[r2SCAN, for the best-conducting or the mean polarisation] ScRh3Si7 [R-3c] (remark: above a zero of ε1 at 0.32 eV that is too damped to count): Epl of the lowest plasmon mode (best-conducting or average polarization) = 20.55 eV
[r2SCAN+rVV10, for the best-conducting or the mean polarisation] YBF [Cmcm]: Epl of the lowest plasmon mode (best-conducting or average polarization) = 2.39 eV